* Fe3Co3Pt2Ni2 (P4mm): r2SCAN (remark: without LO-TO splitting) highest phonon wavenumber at q = 0 (without LO–TO splitting) 316 1/cm
* orthorhombic MgSc₃Zn (Cmcm, no. 63): PBEsol (remark: without LO-TO splitting) highest phonon wavenumber at q = 0 (without LO–TO splitting) 283 1/cm
* Ta2Ni3 (P4/nmm): PBEsol (remark: without LO-TO splitting) highest phonon wavenumber at q = 0 (without LO–TO splitting) 251 1/cm
* tetragonal Fe₃Co₂Ni (P4mm, no. 99): MEAM (force field) (remark: without LO-TO splitting) highest phonon wavenumber at q = 0 (without LO–TO splitting) 291 1/cm